Relaxed structures from a DFT study of these cases:
- an O vacancy with 2 N in place of 2 O beside it near the interface of Al2O3 on GaN(0001)
- an O vacancy near the interface of Al2O3 on GaN(0001)

They can include metastable forms and reference structures, such as a clean host or a free molecule. Learned potentials proposed many of the starting structures, and made any amorphous part.

A periodic cell (Al52Ga75H4N77O76, charge +1, net moment 1 μB), relaxed in r2SCAN:
284
Lattice="11.4785 0 0 -0.4415 11.47 0 -0.3313 -0.3754 23.6772" pbc="T T T"
N 7.843 5.501 0.042
N 0.778 10.091 0.043
N 8.731 2.46 0.133
N 2.519 4.015 0.077
N 10.941 4.791 0.102
N 6.526 0.176 0.234
N 0.328 1.691 0.19
N 4.732 6.268 0.174
N 6.942 8.555 0.153
N 3.882 9.366 0.184
N 1.671 7.069 0.257
N 10.024 7.837 0.324
N 9.132 10.888 0.305
Ga 5.15 1.486 0.682
Ga 2.148 2.205 0.703
Ga 7.348 3.743 0.689
Ga 2.53 10.632 0.75
Ga 10.474 3.019 0.766
Ga 4.298 4.476 0.763
Ga 1.208 5.249 0.795
Ga 9.569 5.999 0.806
Ga 6.54 6.752 0.781
Ga 3.466 7.576 0.829
Ga 0.33 8.36 0.844
Ga 5.648 9.83 0.823
Ga 10.952 11.343 0.799
Ga 8.285 0.736 0.866
Ga 8.661 9.084 0.906
N 5.188 1.448 2.667
N 2.119 2.21 2.672
N 10.511 2.978 2.718
N 7.396 3.734 2.682
N 4.311 4.495 2.72
N 1.233 5.269 2.74
N 6.53 6.788 2.737
N 2.544 10.627 2.711
N 10.96 11.379 2.738
N 8.289 0.695 2.787
N 9.616 6.014 2.755
N 3.441 7.565 2.762
N 0.359 8.334 2.775
N 8.722 9.091 2.821
N 5.647 9.855 2.761
Ga 3.434 0.94 3.343
Ga 5.641 3.22 3.34
Ga 6.508 0.184 3.366
Ga 0.362 1.702 3.354
Ga 8.736 2.491 3.361
Ga 2.553 3.984 3.363
Ga 10.951 4.754 3.385
Ga 7.846 5.505 3.364
Ga 4.765 6.276 3.369
Ga 1.679 7.047 3.399
Ga 10.065 7.803 3.39
Ga 6.955 8.568 3.408
Ga 3.87 9.358 3.376
Ga 0.801 10.116 3.404
Ga 9.188 10.886 3.392
N 6.533 0.173 5.314
N 3.438 0.936 5.304
N 0.374 1.696 5.313
N 8.764 2.473 5.315
N 5.655 3.226 5.305
N 2.562 3.991 5.324
N 10.969 4.754 5.338
N 7.869 5.52 5.317
N 4.774 6.288 5.325
N 1.688 7.045 5.347
N 10.088 7.806 5.341
N 6.983 8.579 5.349
N 3.879 9.351 5.328
N 0.807 10.107 5.347
N 9.214 10.879 5.335
Ga 8.315 0.677 5.926
Ga 5.202 1.44 5.937
Ga 7.429 3.736 5.934
Ga 4.33 4.504 5.948
Ga -0.061 -0.081 5.984
Ga 2.128 2.211 5.971
Ga 10.537 2.968 5.96
Ga 1.251 5.268 5.99
Ga 9.637 6.024 5.962
Ga 6.545 6.789 5.957
Ga 3.452 7.564 5.972
Ga 0.372 8.324 5.988
Ga 8.768 9.09 5.955
Ga 5.649 9.856 5.951
Ga 2.566 10.628 5.978
N -0.029 -0.087 7.944
N 8.339 0.657 7.87
N 5.205 1.429 7.886
N 2.139 2.223 7.939
N 10.564 2.959 7.919
N 7.451 3.73 7.884
N 4.341 4.515 7.911
N 9.653 6.022 7.918
N 6.568 6.798 7.909
N 3.462 7.567 7.93
N 0.393 8.322 7.944
N 8.801 9.091 7.903
N 5.66 9.848 7.896
N 2.569 10.629 7.933
N 1.261 5.276 7.961
Ga 6.566 0.169 8.486
Ga 8.784 2.435 8.48
Ga 5.674 3.213 8.464
Ga 7.887 5.517 8.529
Ga 4.8 6.308 8.54
Ga 7.025 8.601 8.496
Ga 9.236 10.876 8.546
Ga 3.443 0.935 8.573
Ga 0.395 1.683 8.602
Ga 2.585 4.001 8.576
Ga 10.966 4.75 8.567
Ga 1.712 7.064 8.611
Ga 10.109 7.803 8.562
Ga 3.891 9.354 8.562
Ga 0.83 10.09 8.617
N 6.581 0.178 10.415
N 8.802 2.418 10.41
N 5.694 3.191 10.397
N 7.065 8.633 10.431
N 3.417 0.954 10.546
N 10.963 4.735 10.539
N 7.884 5.499 10.502
N 4.84 6.309 10.507
N 10.122 7.781 10.509
N 3.89 9.38 10.513
N 9.282 10.887 10.495
N 0.41 1.676 10.605
N 2.616 4.027 10.574
N 1.728 7.065 10.595
N 0.848 10.055 10.596
Ga 5.234 1.407 11.016
Ga 7.471 3.679 10.954
Ga 4.441 4.504 11.007
Ga 5.702 9.874 11.004
Ga 8.338 0.648 11.129
Ga 10.51 2.93 11.081
Ga 6.612 6.851 11.069
Ga 8.835 9.121 11.087
Ga -0.015 -0.13 11.235
Ga 2.152 2.261 11.233
Ga 1.258 5.295 11.152
Ga 9.628 6.018 11.165
Ga 2.581 10.634 11.242
Ga 3.518 7.588 11.27
Ga 0.375 8.281 11.265
H 8.381 0.595 12.663
O 7.476 3.235 12.781
O 4.925 4.315 12.847
O 6.843 7.327 12.838
O 5.502 9.901 12.84
O 5.201 1.412 12.87
O 10.399 2.929 13.026
O 0.884 5.302 12.993
O 9.477 6.252 13.037
O 9.165 9.101 12.953
O 1.836 2.664 13.113
O 2.652 10.933 13.142
O -0.163 11.004 13.082
O 0.154 8.108 13.198
Al 5.876 2.909 13.489
Al 8.416 7.664 13.649
Al 0.375 3.733 13.755
Al 4.361 10.941 13.799
Al 8.809 2.817 13.853
Al 5.559 8.367 13.865
Al -0.148 6.511 13.978
Al 10.706 9.542 13.953
Al 4.357 5.315 14.147
Al 1.669 -0.087 14.333
Al 2.626 2.642 14.71
N 3.536 6.757 14.741
O 8.596 1.284 14.759
O 10.793 4.892 14.778
N 5.173 6.775 14.87
O 7.133 8.572 14.876
O 4.402 9.422 14.911
O 5.458 0.411 15.125
O 3.859 3.866 15.118
O 9.673 7.35 15.137
O 0.379 0.97 15.211
O 6.382 2.885 15.191
O 8.634 3.88 15.206
O 0.751 9.898 15.249
O 2.943 1.013 15.29
Al 9.184 5.525 15.329
O 9.523 10.277 15.26
Al 10.127 0.562 15.408
O 1.168 3.407 15.45
Al 6.968 1.118 15.626
O 0.865 6.412 15.789
O 7.509 5.87 16.001
Al 8.032 9.646 15.981
Al 2.536 6.664 16.22
Al 6.511 7.33 16.191
Al 7.208 4.08 16.373
Al 0.131 4.884 16.383
Al 4.429 0.91 16.537
Al 4.039 9.203 16.584
O 7.242 11.072 16.579
Al 0.525 2.019 16.755
O 10.227 1.52 16.878
Al 4.14 4.073 16.87
O 2.493 8.316 16.871
Al 0.991 9.309 16.879
O 9.978 5.726 17.035
Al 9.669 7.523 17.078
O 8.051 8.279 17.106
O 6.135 1.459 17.247
O 5.277 8.076 17.327
O 3.747 2.431 17.368
O 5.763 4.481 17.448
O 2.991 5.346 17.416
O 10.845 8.812 17.425
O 3.898 10.782 17.438
O 0.06 3.62 17.608
O 8.414 3.81 17.792
Al 7.086 0.328 18.103
Al 9.413 2.434 18.113
O 1.406 1.402 18.168
O 1.516 9.934 18.518
Al 9.054 5.306 18.721
O 8.412 1.145 18.822
O 9.663 7.181 18.985
Al 3.356 2.364 19.118
Al 5.004 7.683 19.051
Al 10.246 9.321 19.088
O 5.838 10.738 19.239
Al 1.478 0.025 19.266
Al 5.844 4.66 19.295
O 8.64 10.094 19.335
O -0.685 11.03 19.294
Al 0.281 3.45 19.433
O 2.137 3.698 19.402
Al 2.807 5.395 19.356
O 4.56 6.012 19.393
O 1.513 6.669 19.354
O 3.671 8.797 19.411
Al 4.012 10.636 19.352
O 10.485 2.199 19.525
O 3.357 0.618 19.613
O 10.626 4.918 19.614
Al 1.859 8.471 19.628
Al 9.81 0.485 19.719
O 4.844 3.242 19.743
O 7.511 5.208 19.722
Al -0.281 6.673 19.876
O 6.447 8.065 19.921
Al 7.072 9.654 19.862
O 0.04 8.526 20.087
O 1.526 -0.259 21.16
O 0.512 3.583 21.333
O 2.964 5.208 21.303
O 3.918 10.61 21.314
O 9.292 0.615 21.441
O 6.714 2.058 21.384
O 3.371 2.297 21.534
O 5.767 4.798 21.516
O 1.983 8.641 21.453
Al 5.239 2.929 21.612
O 8.918 3.85 21.601
O 10.764 6.356 21.609
O 7.205 9.746 21.626
Al 3.131 0.459 21.697
Al 7.579 5.139 21.675
O 7.997 6.93 21.731
O 4.79 7.647 21.738
O 9.986 9.271 21.772
Al 0.428 9.596 21.783
Al 8.328 2.129 21.932
Al 2.211 3.668 21.866
Al 10.574 4.524 21.874
Al 6.593 8.062 21.898
Al 4.426 5.91 21.996
Al 3.611 8.996 22.008
Al 9.592 7.543 22.187
Al 8.717 10.469 22.172
H -0.019 1.297 22.846
H 6.235 -0.221 22.89
H 1.336 6.725 22.914
N 3.081 0.518 23.655
N 5.246 2.873 23.657

A periodic cell (Al52Ga75H4N77O76, charge +2), relaxed in r2SCAN:
284
Lattice="11.4785 0 0 -0.4415 11.47 0 -0.3313 -0.3754 23.6772" pbc="T T T"
N 5.59 3.24 0.002
N 8.737 2.455 0.131
N 2.526 4.022 0.112
N 10.955 4.794 0.086
N 7.849 5.495 0.056
N 6.945 8.55 0.14
N 0.797 10.095 0.069
N 6.53 0.164 0.238
N 0.337 1.69 0.199
N 4.734 6.278 0.189
N 3.878 9.351 0.178
N 1.667 7.066 0.263
N 10.032 7.837 0.299
N 9.15 10.891 0.282
Ga 5.158 1.481 0.698
Ga 2.155 2.203 0.721
Ga 7.35 3.731 0.707
Ga 10.477 3.02 0.766
Ga 4.312 4.471 0.781
Ga 1.206 5.247 0.815
Ga 9.579 5.997 0.802
Ga 6.544 6.75 0.792
Ga 3.458 7.569 0.847
Ga 5.648 9.82 0.826
Ga 2.544 10.63 0.773
Ga 10.958 11.345 0.819
Ga 8.292 0.725 0.862
Ga 0.329 8.356 0.853
Ga 8.668 9.085 0.892
N 5.179 1.426 2.68
N 2.107 2.19 2.687
N 10.496 2.963 2.719
N 7.388 3.716 2.695
N 4.303 4.479 2.736
N 6.52 6.773 2.746
N 2.536 10.604 2.726
N 8.278 0.673 2.785
N 1.215 5.252 2.757
N 9.602 6 2.754
N 3.425 7.547 2.777
N 0.341 8.316 2.784
N 8.706 9.075 2.812
N 5.634 9.832 2.763
N 10.944 11.36 2.753
Ga 6.498 0.16 3.374
Ga 3.424 0.919 3.354
Ga 0.343 1.686 3.362
Ga 8.723 2.467 3.372
Ga 5.632 3.198 3.351
Ga 2.54 3.965 3.372
Ga 10.93 4.735 3.395
Ga 7.832 5.486 3.375
Ga 4.754 6.259 3.381
Ga 1.66 7.028 3.412
Ga 10.043 7.786 3.398
Ga 6.942 8.55 3.421
Ga 3.861 9.338 3.392
Ga 0.787 10.096 3.414
Ga 9.168 10.864 3.406
N 6.506 0.135 5.325
N 3.413 0.897 5.312
N 0.334 1.663 5.319
N 8.731 2.435 5.328
N 5.631 3.19 5.313
N 2.534 3.955 5.335
N 10.929 4.719 5.35
N 7.833 5.49 5.333
N 4.75 6.26 5.339
N 3.858 9.318 5.344
N 1.655 7.013 5.362
N 10.045 7.776 5.352
N 6.948 8.548 5.37
N 0.775 10.073 5.358
N 9.171 10.842 5.353
Ga 5.178 1.403 5.945
Ga 7.4 3.701 5.95
Ga 4.308 4.469 5.943
Ga 8.276 0.644 5.956
Ga 2.093 2.164 5.962
Ga 10.497 2.931 5.978
Ga 1.212 5.228 5.991
Ga 9.599 5.991 5.974
Ga 6.515 6.76 5.984
Ga 3.423 7.532 5.974
Ga 0.329 8.288 5.991
Ga 8.725 9.056 5.985
Ga 5.62 9.828 5.982
Ga 2.537 10.588 5.984
Ga 10.935 11.353 5.986
N 8.276 0.614 7.907
N 5.169 1.382 7.892
N 2.087 2.146 7.921
N 10.506 2.908 7.943
N 7.409 3.684 7.902
N 4.313 4.469 7.905
N 9.593 5.973 7.931
N 3.416 7.523 7.937
N 0.327 8.267 7.949
N 8.73 9.04 7.945
N 5.61 9.816 7.942
N 2.528 10.567 7.941
N -0.535 11.328 7.943
N 1.206 5.216 7.969
N 6.516 6.76 7.957
Ga 8.726 2.389 8.531
Ga 5.636 3.16 8.477
Ga 2.556 3.92 8.516
Ga 4.738 6.256 8.541
Ga 6.508 0.136 8.554
Ga 3.411 0.879 8.56
Ga 0.339 1.623 8.603
Ga 10.896 4.7 8.579
Ga 7.836 5.459 8.558
Ga 1.66 7.013 8.573
Ga 10.042 7.746 8.58
Ga 6.955 8.568 8.553
Ga 3.846 9.304 8.584
Ga 0.772 10.042 8.597
Ga 9.175 10.834 8.569
N 5.639 3.138 10.405
N 6.491 0.149 10.505
N 3.392 0.868 10.517
N 8.725 2.366 10.466
N 2.592 3.901 10.476
N 7.808 5.445 10.538
N 4.739 6.27 10.54
N 10.032 7.714 10.538
N 6.948 8.597 10.534
N 9.192 10.827 10.514
N 0.341 1.586 10.6
N 10.879 4.689 10.569
N 1.671 6.99 10.564
N 3.825 9.298 10.56
N 0.777 9.985 10.561
Ga 4.369 4.42 10.996
Ga 1.234 5.162 10.983
Ga 6.536 6.795 11.019
Ga 5.153 1.406 11.107
Ga 10.453 2.857 11.107
Ga 7.384 3.618 11.061
Ga 8.75 9.067 11.102
Ga 5.59 9.87 11.136
Ga 8.27 0.6 11.209
Ga 2.11 2.146 11.17
Ga 3.41 7.54 11.205
Ga 0.3 8.213 11.206
Ga 2.501 10.576 11.204
Ga -0.541 11.24 11.244
Ga 9.544 5.971 11.259
H 8.293 0.457 12.742
O 5.077 4.499 12.789
O 1.311 5.055 12.817
O 7.359 3.147 12.863
O 8.908 8.918 12.949
O 4.877 1.61 12.966
O 1.877 2.429 13.029
O 10.417 2.895 13.019
O 6.375 7.113 12.966
O 5.185 10.059 12.955
O 9.031 6.131 13.099
O 0.239 7.878 13.113
O -0.341 10.714 13.061
O 2.481 10.904 13.062
N 3.286 7.021 13.217
Al 4.934 6.099 13.37
Al 0.554 3.598 13.65
Al 1.434 6.62 13.651
Al 8.068 7.559 13.731
Al 5.694 3.057 13.76
Al 4.509 -0.11 13.935
Al 8.797 2.984 13.9
Al 10.508 9.192 13.995
Al 5.137 8.806 14.182
Al 1.072 11.12 14.2
Al 2.849 2.442 14.537
O -0.324 4.802 14.566
N 4.189 7.163 14.645
O 8.747 1.44 14.813
Al 9.719 5.751 14.793
O 4.207 3.522 14.928
O 9.472 7.662 15.043
O 6.819 8.685 14.973
O 5.695 0.557 15.09
O 8.778 4.279 15.073
O 0.546 0.834 15.175
O 3.229 0.808 15.156
O 0.695 9.645 15.164
O 4.083 9.801 15.162
O 9.495 10.334 15.175
Al 10.254 0.601 15.331
O 6.681 3.012 15.291
O 1.443 3.243 15.363
O 1.519 6.244 15.403
Al 7.147 1.265 15.691
O 7.2 6.095 15.838
Al 8.037 9.759 15.911
Al 3.03 6.701 16.122
Al 0.411 4.939 16.162
Al 7.422 4.357 16.284
Al 4.624 0.931 16.544
Al 6.699 7.586 16.466
O 10.46 5.997 16.558
O 7.348 11.165 16.623
Al 0.731 2.07 16.668
Al 4.397 3.976 16.66
O 10.436 1.594 16.79
Al 0.985 9.222 16.82
Al 3.948 9.35 16.825
O 2.526 8.254 16.864
Al 9.696 7.52 16.982
O 8.098 8.44 17.131
O 3.331 5.332 17.194
O 6.233 1.512 17.3
O 3.856 2.417 17.282
O 5.208 8.064 17.309
O 5.937 4.453 17.437
O 10.818 8.847 17.381
O 0.242 3.717 17.481
O 4.003 10.915 17.602
O 8.657 4.01 17.684
Al 9.616 2.56 17.98
O 1.599 1.469 18.139
Al 7.209 0.418 18.153
O 1.516 9.94 18.425
O 8.561 1.303 18.741
O 9.606 6.973 18.795
Al 9.024 5.258 18.915
Al 3.34 2.367 18.975
Al 10.36 9.508 18.99
Al 5.007 7.698 19.113
O -0.15 -0.298 19.231
Al 1.592 0.063 19.229
Al 5.85 4.603 19.235
Al 0.398 3.538 19.343
O 2.213 3.762 19.3
O 1.583 6.667 19.284
O 8.738 10.168 19.319
O 5.971 10.821 19.306
O 10.633 2.286 19.433
Al 2.891 5.404 19.376
O 4.607 6.016 19.381
O 3.701 8.875 19.358
Al 4.144 10.737 19.467
O 10.684 4.906 19.58
Al 1.862 8.486 19.572
Al 9.912 0.633 19.691
O 3.398 0.659 19.68
O 4.822 3.235 19.726
O 7.482 5.118 19.788
Al -0.276 6.668 19.762
O 6.508 8.097 19.85
Al 7.184 9.672 19.844
O 0.009 8.49 19.931
O 1.561 -0.258 21.149
O 0.587 3.631 21.294
O 2.988 5.224 21.303
O 9.347 0.663 21.405
O 6.728 2.083 21.373
O 1.976 8.662 21.395
O 3.96 10.622 21.352
O 10.774 6.373 21.526
O 3.396 2.327 21.607
Al 5.234 2.938 21.609
O 8.957 3.859 21.591
O 5.753 4.786 21.572
O 7.302 9.724 21.606
Al 3.148 0.497 21.718
Al 7.566 5.115 21.727
O 8.018 6.92 21.707
O 4.809 7.662 21.674
O 10.072 9.29 21.756
Al 0.466 9.639 21.832
Al 8.34 2.147 21.934
Al 2.245 3.689 21.914
Al 10.626 4.532 21.851
Al 6.63 8.069 21.895
Al 4.444 5.917 22.018
Al 3.607 8.996 22.011
Al 8.793 10.499 22.143
Al 9.624 7.55 22.159
H 6.23 -0.228 22.893
H -0.007 1.295 22.855
H 1.33 6.711 22.92
N 3.087 0.513 23.672

A periodic cell (Al52Ga75H4N77O76), relaxed in r2SCAN:
284
Lattice="11.4785 0 0 -0.4415 11.47 0 -0.3313 -0.3754 23.6772" pbc="T T T"
N 7.827 5.481 0.049
N 8.713 2.443 0.125
N 2.502 4.014 0.065
N 10.925 4.787 0.08
N 6.93 8.542 0.138
N 0.774 10.09 0.059
N 6.511 0.157 0.23
N 0.313 1.685 0.188
N 4.715 6.266 0.176
N 1.648 7.06 0.246
N 3.86 9.347 0.157
N 10.015 7.823 0.294
N 9.13 10.883 0.276
Ga 5.134 1.472 0.679
Ga 2.135 2.202 0.692
Ga 7.327 3.721 0.691
Ga 10.453 3.013 0.753
Ga 4.283 4.461 0.751
Ga 1.188 5.236 0.781
Ga 9.553 5.988 0.792
Ga 6.525 6.738 0.774
Ga 3.442 7.564 0.821
Ga 0.311 8.351 0.837
Ga 5.628 9.811 0.806
Ga 2.524 10.621 0.751
Ga 10.938 11.338 0.804
Ga 8.272 0.715 0.853
Ga 8.653 9.077 0.879
N 5.165 1.422 2.668
N 2.092 2.189 2.667
N 10.48 2.96 2.709
N 7.374 3.712 2.686
N 4.287 4.475 2.714
N 1.202 5.248 2.731
N 9.588 5.998 2.747
N 6.508 6.77 2.732
N 5.622 9.832 2.748
N 2.523 10.605 2.711
N 10.93 11.361 2.743
N 8.264 0.671 2.78
N 3.413 7.547 2.756
N 0.328 8.315 2.77
N 8.695 9.074 2.803
Ga 3.41 0.92 3.341
Ga 5.617 3.196 3.336
Ga 6.484 0.159 3.366
Ga 0.332 1.687 3.35
Ga 8.708 2.466 3.366
Ga 2.526 3.963 3.353
Ga 10.919 4.734 3.38
Ga 7.818 5.483 3.365
Ga 4.741 6.256 3.36
Ga 1.649 7.025 3.389
Ga 10.03 7.785 3.387
Ga 6.929 8.55 3.406
Ga 3.849 9.338 3.376
Ga 0.775 10.097 3.398
Ga 9.155 10.864 3.398
N 6.5 0.141 5.317
N 3.408 0.906 5.301
N 0.328 1.67 5.309
N 8.724 2.44 5.323
N 5.626 3.192 5.298
N 2.527 3.958 5.314
N 10.924 4.723 5.334
N 7.828 5.491 5.321
N 4.745 6.261 5.315
N 1.649 7.016 5.336
N 10.037 7.781 5.34
N 3.853 9.325 5.325
N 0.769 10.082 5.339
N 9.165 10.848 5.346
N 6.943 8.555 5.352
Ga 5.173 1.411 5.945
Ga 4.301 4.472 5.93
Ga 8.269 0.65 5.956
Ga 2.088 2.173 5.961
Ga 10.491 2.938 5.975
Ga 7.391 3.706 5.95
Ga 1.208 5.232 5.977
Ga 9.594 5.994 5.968
Ga 6.51 6.766 5.97
Ga 3.418 7.536 5.955
Ga 0.326 8.295 5.972
Ga 8.717 9.061 5.981
Ga 5.617 9.832 5.977
Ga 2.532 10.595 5.973
Ga 10.931 11.36 5.979
N -0.092 -0.127 7.932
N 8.274 0.629 7.906
N 5.172 1.396 7.892
N 2.088 2.162 7.919
N 10.504 2.923 7.936
N 7.405 3.697 7.9
N 4.312 4.474 7.879
N 1.209 5.224 7.942
N 9.598 5.982 7.922
N 6.523 6.772 7.927
N 3.419 7.533 7.902
N 0.331 8.283 7.919
N 8.729 9.053 7.938
N 5.618 9.825 7.93
N 2.53 10.581 7.923
Ga 8.726 2.405 8.538
Ga 5.629 3.179 8.494
Ga 2.56 3.943 8.524
Ga 4.744 6.264 8.523
Ga 6.506 0.143 8.566
Ga 3.413 0.889 8.562
Ga 0.337 1.638 8.607
Ga 10.909 4.715 8.583
Ga 7.834 5.478 8.561
Ga 1.663 7.025 8.556
Ga 10.054 7.76 8.567
Ga 6.954 8.569 8.565
Ga 3.849 9.31 8.575
Ga 0.777 10.053 8.59
Ga 9.178 10.849 8.567
N 5.634 3.167 10.422
N 6.494 0.159 10.515
N 3.398 0.883 10.514
N 8.731 2.387 10.47
N 2.601 3.933 10.48
N 7.817 5.468 10.53
N 4.755 6.274 10.466
N 1.674 7.009 10.507
N 10.058 7.739 10.511
N 6.959 8.595 10.541
N 3.837 9.306 10.521
N 0.787 10.004 10.545
N 9.205 10.853 10.508
N 0.341 1.609 10.598
N 10.902 4.711 10.566
Ga 4.379 4.473 11.044
Ga 1.252 5.206 11.013
Ga 5.157 1.428 11.127
Ga 10.458 2.889 11.13
Ga 7.39 3.646 11.058
Ga 6.51 6.787 11.071
Ga 8.771 9.082 11.077
Ga 8.276 0.616 11.215
Ga 2.118 2.171 11.154
Ga 9.561 6.001 11.242
Ga 3.433 7.529 11.207
Ga 0.33 8.223 11.207
Ga 5.589 9.867 11.153
Ga 2.521 10.572 11.196
Ga -0.52 11.257 11.252
H 8.304 0.487 12.749
O 5.015 4.575 12.847
O 7.353 3.214 12.863
O 1.392 5.164 12.856
O 8.991 8.973 12.913
O 4.894 1.642 12.976
O 1.891 2.471 13.001
O 10.419 3.005 13.027
O 6.398 7.075 12.981
O 5.205 10.002 12.97
O 2.515 10.882 13.05
O 9.117 6.22 13.054
N 3.501 7.315 13.115
O 0.348 7.927 13.113
O -0.278 10.754 13.063
Al 4.885 6.136 13.63
Al 1.706 6.778 13.628
Al 0.614 3.672 13.67
Al 8.084 7.656 13.684
Al 5.69 3.111 13.768
Al 8.78 3.116 13.934
Al 4.114 11.245 13.94
Al 10.557 9.258 13.997
Al 4.978 8.567 14.078
Al 1.136 11.139 14.247
Al 2.87 2.392 14.503
O -0.304 4.786 14.64
O 8.772 1.548 14.816
Al 9.808 5.851 14.78
O 6.881 8.625 14.896
O 4.217 3.455 14.951
O 8.651 4.524 15.011
O 9.408 7.657 15.039
O 5.677 0.541 15.099
O 3.197 0.736 15.13
O 4.083 9.675 15.127
O 9.479 10.364 15.138
O 0.543 0.845 15.173
O 0.71 9.643 15.181
Al 10.248 0.627 15.331
O 6.721 3.054 15.295
O 1.498 3.22 15.339
O 1.751 6.211 15.354
N 4.949 6.783 15.363
Al 7.14 1.299 15.672
Al 7.989 9.757 15.858
Al 0.497 5.026 16.192
Al 3.253 6.609 16.216
Al 7.462 4.404 16.384
Al 6.522 7.481 16.416
O 7.811 -0.239 16.548
Al 4.611 0.901 16.548
O 10.567 6.094 16.57
Al 0.747 2.095 16.654
Al 4.369 3.933 16.67
O 10.453 1.611 16.797
O 7.714 6.181 16.801
Al 0.971 9.095 16.816
Al 3.985 9.31 16.813
O 2.584 8.178 16.878
Al 9.453 7.467 16.984
O 8.005 8.595 17.152
O 6.214 1.501 17.3
O 3.831 2.371 17.282
O 3.238 5.207 17.35
O 10.776 8.765 17.344
O 5.897 4.426 17.415
O 0.342 3.752 17.476
O 5.284 8.266 17.511
O 3.971 10.885 17.589
O 8.664 3.891 17.679
Al 9.581 2.468 18.02
Al 7.195 0.373 18.108
O 1.606 1.433 18.117
O 1.506 9.863 18.41
O 8.549 1.215 18.765
Al 8.916 5.318 18.757
O 9.548 7.018 18.834
Al 10.33 9.44 18.927
Al 3.288 2.326 18.965
Al 1.577 0.007 19.179
Al 5.814 4.61 19.209
Al 5.005 7.723 19.185
O -0.599 11.117 19.166
Al 0.343 3.555 19.331
Al 2.872 5.362 19.294
O 1.541 6.633 19.282
O 5.962 10.782 19.279
O 10.638 2.236 19.434
O 2.175 3.7 19.398
O 4.594 6.027 19.386
O 8.758 10.148 19.41
O 10.593 4.899 19.516
O 3.664 8.861 19.491
Al 4.131 10.707 19.461
Al 1.829 8.441 19.593
O 3.379 0.621 19.673
Al 9.918 0.558 19.701
O 4.79 3.232 19.708
Al -0.338 6.645 19.726
O 7.452 5.085 19.765
Al 7.179 9.635 19.825
O -0.021 8.477 19.948
O 6.506 8.066 19.953
O 1.533 -0.288 21.127
O 0.525 3.641 21.29
O 2.969 5.222 21.285
O 9.355 0.653 21.419
O 6.7 2.053 21.372
O 1.932 8.627 21.425
O 3.951 10.628 21.368
O 10.746 6.347 21.512
O 3.377 2.304 21.597
Al 5.209 2.923 21.578
O 8.92 3.832 21.598
O 5.733 4.765 21.571
O 7.267 9.733 21.611
Al 3.121 0.477 21.694
Al 7.546 5.096 21.686
O 8 6.893 21.726
O 4.787 7.643 21.698
Al 2.214 3.682 21.834
Al 10.574 4.527 21.838
O 10.047 9.264 21.786
Al 0.428 9.61 21.806
Al 8.317 2.124 21.921
Al 6.616 8.062 21.885
Al 4.42 5.9 21.997
Al 3.582 8.983 21.971
Al 9.605 7.526 22.149
Al 8.769 10.479 22.13
H -0.04 1.29 22.843
H 6.213 -0.237 22.885
H 1.313 6.711 22.903
N 3.061 0.505 23.659
N 5.237 2.853 23.669
